| crystal | case | functional | remark | result |
|---|---|---|---|---|
| Cu(111) (clean surface) | H2 adsorbed, lateral cell area: 0.88 nm² | transition-state theory on optB88-vdW//r2SCAN+rVV10 | not checked against measurements | log10 of the molecular desorption rate constant in s⁻¹ at 150 °C 11.8; log10 of the molecular desorption rate constant in s⁻¹ at 250 °C 11.7; log10 of the molecular desorption rate constant in s⁻¹ at 350 °C 11.6; log10 of the molecular desorption rate constant in s⁻¹ at 450 °C 11.6 |
| TiN(111), with a full layer of O in the places of the next N, and H on one O in three | full inhibitor layer of butylphosphonic acid (bound by BuPO3H2 → BuPO3H2*), 1.62 nm² cell, 4.9 molecules per nm² | transition-state theory on optB88-vdW//r2SCAN+rVV10 | r2SCAN+rVV10 missed its lab check on layers' densities and losses | log10 of the molecular desorption rate constant in s⁻¹ at 150 °C -1.5; log10 of the molecular desorption rate constant in s⁻¹ at 250 °C 2.6; log10 of the molecular desorption rate constant in s⁻¹ at 350 °C 5.3; log10 of the molecular desorption rate constant in s⁻¹ at 450 °C 7.3 |
| W(110) (clean surface) | HfI4 adsorbed on a full inhibitor layer of acetylacetone (enol) (bound by Hacac → C5H7O2* + ½ H2; 2.7 per nm²), lateral cell area: 1.48 nm² | transition-state theory on optB88-vdW//r2SCAN+rVV10 | not checked against measurements; with estimated vibrations | log10 of the molecular desorption rate constant in s⁻¹ at 150 °C 11.0; log10 of the molecular desorption rate constant in s⁻¹ at 250 °C 12.4 |
| amorphous SiO2 with 4.1 OH per 100 Å² of surface | MoCl5 adsorbed on a full inhibitor layer of (dimethylamino)trimethylsilane (bound by SiMe3(NMe2) + H* → SiC3H9* + C2H7N; 2.8 per nm²), lateral cell area: 1.45 nm² | transition-state theory on optB88-vdW//r2SCAN+rVV10 | not checked against measurements; one patch of a glass that a learned potential made; the slab has a lower form; with estimated vibrations | log10 of the molecular desorption rate constant in s⁻¹ at 250 °C 10.6; log10 of the molecular desorption rate constant in s⁻¹ at 400 °C 12.0; log10 of the molecular desorption rate constant in s⁻¹ at 550 °C 12.8 |
| amorphous HfO2 with 6.7 OH per nm² | tetrakis(ethylmethylamido)hafnium adsorbed on a full inhibitor layer of acetylacetone (enol) (bound by Hacac + OH* → C5H7O2* + H2O; 3.3 per nm²), 1.19 nm² cell | transition-state theory on HSE06-D3(BJ)//r2SCAN+rVV10 | not checked against measurements; crowded by its periodic images; one patch of a glass that a learned potential made; with estimated vibrations | log10 of the molecular desorption rate constant in s⁻¹ at 150 °C 11.9 |
| amorphous Si3N4 surface with 4.3 NH2 nm⁻² and 4.3 NH nm⁻² | HfCl4 adsorbed on a full inhibitor layer of trichloro(propyl)silane (bound by Si(nPr)Cl3 + H* → SiC3H7Cl2* + HCl; 2.6 per nm²), less one molecule per cell,, lateral cell area: 1.16 nm² | transition-state theory on r2SCAN+rVV10 | not checked against measurements; one patch of a glass that a learned potential made; the slab has a lower form; with estimated vibrations | log10 of the molecular desorption rate constant in s⁻¹ at 150 °C 12.4 |
| bare Mo(110) | Mo(CO)6 adsorbed on a full inhibitor layer of methanethiol (bound by MeSH → CH3S* + ½ H2; 7.8 per nm²), 1.54 nm² cell | transition-state theory on optB88-vdW//r2SCAN+rVV10 | not checked against measurements; with estimated vibrations | log10 of the molecular desorption rate constant in s⁻¹ at 150 °C 11.2; log10 of the molecular desorption rate constant in s⁻¹ at 250 °C 12.2; log10 of the molecular desorption rate constant in s⁻¹ at 350 °C 12.9 |
| amorphous Ta2O5 with 4.7 OH per nm² | MoO2Cl2 adsorbed on a full inhibitor layer of butylphosphonic acid (bound by BuPO3H2 + OH* → PC4H10O3* + H2O; 4.7 per nm²), 1.27 nm² cell | transition-state theory on HSE06-D3(BJ)//r2SCAN+rVV10 | not checked against measurements; one patch of a glass that a learned potential made; the slab has a lower form; with estimated vibrations | log10 of the molecular desorption rate constant in s⁻¹ at 250 °C 12.2; log10 of the molecular desorption rate constant in s⁻¹ at 400 °C 13.1 |